DFT results

Zr2VCN (space group #5) by r2SCAN+SOC => formation enthalpy -1.0 eV per atom